With r2SCAN+rVV10, we obtain for a Ta atom (bonded to 5 N, and to F of the surface) of intact adsorbed Ta(NMe2)5 on F–Si(100)(2×1) with one Si–F bond per dimer atom (coverage 0.85 per nm²) (remark: at best metastable, as a reacted form is lower) a shortest bond length Ta-N of 1.98 Å, a longest bond length Ta-N of 2.38 Å, a bond length Ta-F (to the surface) of 2.26 Å and a height above the adsorbate-free surface's top heavy atom of 2.2 Å.
Calculations on a lone Sn adatom at a step of Rh(100) whose edge runs along a close-packed row with transition-state theory on RPBE with PBEsol's prefactor (remark: the same calculation in r2SCAN+rVV10 missed its lab check on barriers; the prefactor is assumed, and may be tenfold off) yield a rate per path of descending the step by exchange (25 °C) of 1.2e-08 s⁻¹, a rate per path of descending the step by exchange (100 °C) of 0.00015 s⁻¹, a rate per path of descending the step by exchange (250 °C) of 6.9 s⁻¹ and a rate per path of descending the step by exchange (400 °C) of 2700 s⁻¹.
With r²SCAN, we obtain for an O atom (bonded to 3 Ga; 3.14 Å from the defect) at an O vacancy (charge +2; the missing O was bonded to 3 Ga; nearest metals Ga at 2.2 Å, Ga at 2.6 Å, Ga at 2.6 Å, Ga at 3.1 Å and Ga at 3.2 Å) in amorphous In-Ga mixed oxide with a molar In-to-Ga ratio of 1:2 (remark: not checked against measurements; a learned potential made the glass; includes a lasting rearrangement of the glass; without the cell's charged background, about 0.2 eV higher per unit of positive charge; with the core hole its sign may differ) an initial-state O 1s binding-energy shift (relative to its element's mean in the defect-free film) of 0.78 eV and an initial-state O 1s binding-energy shift (relative to the same atom without the defect) of 0.57 eV.
With ωB97X-D3(BJ), we obtain for the transition state of the gas-phase silylation Ir(Me-amd)(CO)2 + Si2H6 → Ir(SiH3)(CO)2 + SiH3N(C(CH3)(NCH3))(CH3) (singlet path, step 2 of 2; Me-amd: N,N'-dimethylacetamidinate) a magnitude of the imaginary frequency of 145 cm-1, a Ir-Si distance (additional bond between the two reactants) of 2.34 Å, a Ir-Si Mayer bond order (additional bond between the two reactants) of 0.92, a C-Si distance (additional bond between the two reactants) of 2.89 Å, a C-Si Mayer bond order (additional bond between the two reactants) of 0.13 and a total Hirshfeld charge on the first reactant's atoms of 0.14 e.
With r2SCAN+rVV10, we obtain for a C atom (bonded to 3 H and C; one of 2 alike) of intact adsorbed iPrOH on amorphous HfO2 with 6.7 F per nm² (coverage 0.84 per nm²) (remark: one small patch, and a learned potential made the glass; the surface is metastable, as it has a lower form; a bond of the surface opens) a bond length C-H of 1.09 Å, a bond length C-C of 1.51 Å and a height above the adsorbate-free surface's top heavy atom of 1.7 Å.
Calculations on solid Cr(C8H10O2)(CO)3 (C8H10O2 has SMILES COc1cccc(OC)c1) (molecular crystal, space group Pnma, 8 formula units per primitive cell) with rev-vdW-DF2 (remark: the volume may be wrong, to judge by measurements) yield a mean Cr-C bond length of 2.108 Å, a shortest intermolecular O-H contact of 2.30 Å, a shortest intermolecular C-H contact of 2.59 Å, a shortest intermolecular C-C contact of 3.27 Å and a shortest intermolecular Cr-C contact of 4.15 Å.
With r2SCAN+rVV10, we obtain for the reaction NH2* + H2S → SH* + NH3 (surface group's replacement) on amorphous Si2N2O with 1.7 NH2, 3.4 OH and 3.4 NH per nm² (1.18 nm² cell) (remark: its edge-sharing tetrahedra may be unusually reactive; one patch of a glass that a learned potential made) a highest occupied level of the slab (after the step, with any gaseous product gone, relative to vacuum) of -5.87 eV, a lowest unoccupied level of the slab (after the step, with any gaseous product gone, relative to vacuum) of -1.42 eV and a change in the cell's outward dipole (after the step, with any gaseous product gone, from the surface before the step) of -0.18 e Å.
Calculations on a Zr atom (in Cl2Zr; bonded to 2 Cl, and to 3 N of the surface) of reacted ZrCl4 (split into Cl2Zr (on N and Si) and 2 × Cl (on Si)) on bare β-Si3N4(10-10) (coverage 0.76 per nm²) with HSE06 ΔSCF on r2SCAN+rVV10 geometries (remark: its lab check passed, but had no case like this; its calibration, in a metal, may not carry over; other products may be lower; less sure, as electrons probably drifted into a level that the hole pulls down; less sure for a transition metal in a compound) yield a core-level Zr 3d5/2 binding energy (from the vacuum level of the adsorbate-free surface, calibrated to one measured line) of 187.79 eV.
With CCSD(T)//ωB97X-D3(BJ), we obtain for the gas-phase reaction SiCl3CH3 + HCl → SiCl4 + CH4 (remark: the same calculation in ωB97M-V missed its lab check on activation energies) an activation enthalpy at 298 K (from separated reactants, singlet path) of 224.1 kJ/mol.
Calculations on an ordered monolayer of the thiol C10H5F17S (R-SH → RS* + H*, R = 1H,1H,2H,2H-perfluorodecyl, H* on a surface anion) on bare rutile TiO2(110) (3.49 molecules per nm², 2 per cell) with r2SCAN+rVV10 on rev-vdW-DF2 geometries (remark: not checked against measurements; sensitive to the slab's thickness; protons moved, so the layer isn't quite the equation's product) yield a reaction energy per molecule (from the uncoated surface and the gas, negative if favourable) of -1.76 eV.
Calculations on Ru(acac)3* → Ru(acac)2* + acac* on H-precovered Ru(10-15) (8.9 H/nm²) (1.69 nm² cell, acac: acetylacetonate) with harmonic transition-state theory on RPBE//rev-vdW-DF2 (remark: may be too fast, as any rise to the separated fragments isn't counted; the reactant is unbound in this method, so this means little) yield a log10 of the forward rate constant in s⁻¹ (200 °C) of 9.8, a log10 of the forward rate constant in s⁻¹ (300 °C) of 10.4 and a log10 of the forward rate constant in s⁻¹ (400 °C) of 10.8.
With r²SCAN, we obtain for an O atom (bonded to 4 In; 2.83 Å from the defect) at an O vacancy (charge +2; the missing O was bonded to 3 In and 1 Ga; nearest metals In at 2.2 Å, Ga at 2.2 Å, In at 2.3 Å, In at 2.5 Å and In at 3.3 Å) in amorphous In-Ga oxide (In:Ga = 3:1) (remark: not checked against measurements; a learned potential made the glass; the structure isn't a minimum in HSE06; without the cell's charged background, about 0.2 eV higher per unit of positive charge; with the core hole its sign may differ) an initial-state O 1s binding-energy shift (relative to its element's mean in the defect-free film) of 0.15 eV and an initial-state O 1s binding-energy shift (relative to the same atom without the defect) of 0.45 eV.
Calculations on the removal of one surface atom as Ir(g) on initially unpassivated iridium (100) surface with nitrogen adsorbed to an areal density of 10.2 atoms/nm² (1.18 nm² cell) with rev-vdW-DF2//r2SCAN+rVV10 (remark: not checked against measurements; a rebuilt layer, which a real surface needn't reach; an upper bound) yield a removal energy (at the easiest site found, with any ligands taken from the surface) of 8.67 eV.
With r2SCAN+rVV10, we obtain for the reaction O-SnCl3* + H2O → O-SnCl2(OH)* + HCl (co-reactant's ligand exchange; following O-H* + SnCl4 → O-SnCl3* + HCl; the grafted Sn is bonded to one O and one OH of the surface) on a-InGaZnO4 slab with a surface OH concentration of 6.9 per nm² (1.16 nm² cell) (remark: one patch of a glass that a learned potential made) a zero-point correction to the reaction energy (from the separated reactants to the separated products) of -0.05 eV.
With r2SCAN ΔSCF on r2SCAN+rVV10 geometries, we obtain for a C atom (in C9H17HfN2; bonded to 3 H and N; 2.5 Å above the adsorbate-free surface's top heavy atom; one of 2 alike) of reacted HfCp(NMe2)3 (split into C9H17HfN2 (on Al and N) and C2H6N (on Al)) on bare AlN (10-10) substrate (coverage 0.59 per nm²) (remark: not checked against measurements; other products may be lower) a core-level C 1s binding-energy shift (relative to C bonded to 3 H and N in gaseous HfCp(NMe2)3) of -0.07 eV, an initial-state part of the C 1s shift (relative to C bonded to 3 H and N in gaseous HfCp(NMe2)3) of 1.15 eV and a final-state (screening) part of the C 1s shift (relative to C bonded to 3 H and N in gaseous HfCp(NMe2)3) of -1.22 eV.
Calculations on the surface reaction Si3H8* → SiH3SiH2SiH2* + H* over IrSi(011), Si-terminated, axes b < a < c, with a preadsorbed F density of 5.1 per nm² (1.57 nm² cell) with harmonic transition-state theory on optB88-vdW//rev-vdW-DF2 (remark: the same calculation in rev-vdW-DF2 missed its lab check on clean surfaces' barriers) yield a log10 of the backward rate constant in s⁻¹ (300 °C, per site at unit coverages) of 1.1.
Calculations on one impact of a neutral 25 eV Ar atom on bare alpha-quartz SiO2(0001) capped by Si–O–Si bridges (incident along the normal, aimed at a point 0.1 Å from the highest Si atom, on a line that passes 1.57 Å from O at the top and 1.51 Å from O 0.1 Å below the top, slab at 0 K, depths below the host's highest atom, negative above it) with r2SCAN molecular dynamics (remark: one trajectory, not a mean) yield a kinetic energy of the projectile (at 57.5 fs) of 2.92 eV and a kinetic energy of the projectile (at 74 fs) of 2.97 eV.
With rev-vdW-DF2, we obtain for the band of the symmetric Mo-N stretch of NH bonded to two Mo and N (mixed with the skeletal bend at NH bonded to two Mo and N; one mode per cell) at the reacting site after the step N2H4 → NHNH2* + H* (N2H4 dissociates at a bond to H) on clean Mo(110) (1.1 nm² cell) (remark: the product may have lower forms) a mean length of the stretching bonds of 2.156 Å.
Calculations on Sn-segregated Mo(110)/3C-SiC(111) coincidence interface, Si-terminated (one solute atom per 0.84 nm², matched at 6:5 surface cells, rotated by 19.5°, SiC strained by 2.3% and 0.2%) with r²SCAN (remark: not checked against measurements; an idealized interface, with no sites tried inside the SiC) yield a free-surface segregation energy from a substitutional site in bulk Mo (negative if bound) (solute on the Mo fracture surface) of -2.63 eV.
Calculations on aqueous HF cleavage of the Si-O bond of Si(CH3)2-O in the ring cluster Si(CH3)2O(SiH2O)3 (model of a low-k organosilicate dielectric) (3 further explicit waters, etchant at 1 mol/L, associative path) with r2SCAN-D4/SMD//B3LYP-D4 (remark: this method missed its lab check; the change with temperature is unreliable) yield a log10 of the Eyring rate per bond in s⁻¹ (80 °C, 1 mol/L of etchant) of -2.4.
Calculations on a surface Ti atom (bonded to 5 N, and to C of the adsorbate; 0.1 Å below the adsorbate-free surface's top heavy atom) beside intact adsorbed CF2 on bare TiN(100) (coverage 0.86 per nm²) with RPBE ΔSCF on r2SCAN+rVV10 geometries (remark: its lab check passed, but had no case like this) yield a core-level Ti 2p3/2 binding-energy shift (relative to the substrate's own line) of 0.06 eV.
With harmonic transition-state theory on r2SCAN+rVV10//rev-vdW-DF2, we obtain for the reaction tmeda* → CH3N(CH3)CH2CH2* + N(CH3)2* on Al-terminated Ni2Al3(10-11) (tmeda: tetramethylethylenediamine) (remark: the same calculation in rev-vdW-DF2 missed its lab check on barriers) a log10 of the forward rate constant in s⁻¹ (200 °C) of 4.3, a log10 of the forward rate constant in s⁻¹ (300 °C) of 6.0, a log10 of the forward rate constant in s⁻¹ (400 °C) of 7.3, a log10 of the backward rate constant in s⁻¹ (300 °C, per site at unit coverages) of -13.5 and a log10 of the reaction probability per collision from the gas (300 °C) of 0.0.
Calculations on Cl diffusion along the Σ11 (113)[1-10] symmetric tilt grain boundary in fcc Au with r²SCAN (remark: this method missed its lab check) yield a migration barrier of the pair of substitutional Cl and a vacancy on Au sites (along [1-10]) of 0.83 eV, a migration barrier of the pair of substitutional Cl and a vacancy on Au sites (along [33-2]) of 1.07 eV, a migration barrier of the Cl interstitial or interstitialcy (along [1-10]) of 0.22 eV and a migration barrier of the Cl interstitial or interstitialcy (along [33-2]) of 0.33 eV.
Calculations on an In atom (bonded to 5 O; 3.66 Å from the defect) at an O vacancy with one H 3.7 Å away (charge -1; as H on metal; the missing O was bonded to 3 In; the metals nearest to the vacant site are In at 1.9 Å, In at 2.0 Å, In at 2.4 Å, In at 2.7 Å and Zn at 4.0 Å) in amorphous In-Zn mixed oxide with a molar In-to-Zn ratio of 5:1 with r²SCAN (remark: not checked against measurements; a learned potential made the glass; the structure isn't a minimum in HSE06; it may ionize in a larger cell; metals trap two of the electrons, and in HSE06 such forms are almost never as stable as charge +1; without the cell's charged background, about 0.2 eV higher per unit of positive charge; with the core hole its sign may differ) yield an initial-state In 1s binding-energy shift (relative to its element's mean in the defect-free film) of -0.33 eV and an initial-state In 1s binding-energy shift (relative to the same atom without the defect) of -0.02 eV.